anatase titanium dioxide | r2SCAN+rVV10 | shear modulus 62 GPa | Young's modulus 169 GPa [observed: TiO2 (phase not stated): shear modulus = 113 GPa (polycrystal, 298 K), Young's modulus = 283 GPa (298 K, isotropic average from single-crystal elastic constants)]